According to transition-state theory on rev-vdW-DF2//r²SCAN+rVV10 (no better than guessing on published processes), the initial uptake of RuO4 with no inhibitor on Si(110) bearing one H per top Si atom, paired against amorphous SiO2 with an OH coverage of 4.1 nm⁻² (precursor at 10 Pa) (remark: this method missed its lab check on sticking probabilities; first steps on ideal surfaces, not a film's selectivity; one patch of a glass that a learned potential made; the limits are for a further step that takes 1 s or no time; the slab has a lower form; this approach missed its lab check on selectivity; uptake on H-terminated Si(110) may be too low) has a lower-bound estimate of lg[R(H-terminated Si(110))/R(SiO2)], T = 150 °C of 10.7, a lower-bound estimate of lg[R(H-terminated Si(110))/R(SiO2)], T = 250 °C of 8.9, a lower-bound estimate of lg[R(H-terminated Si(110))/R(SiO2)], T = 350 °C of 7.7, an upper limit of log10 of the precursor uptake rate on H-terminated Si(110) divided by that on SiO2 at 150 °C of 23.2, an upper limit of log10 of the precursor uptake rate on H-terminated Si(110) divided by that on SiO2 at 250 °C of 21.3 and an upper limit of log10 of the precursor uptake rate on H-terminated Si(110) divided by that on SiO2 at 350 °C of 20.0.